Simulation summary

Within GGA-PBE, C substituting for N (site 5 of 6) in GaAlN2 (P3m1) (16.7% C) (remark: doubtful) is found to have a total spin magnetic moment of the cell of 0.210 Bohr magnetons and a highest spin moment of any atom of 0.097 Bohr magnetons.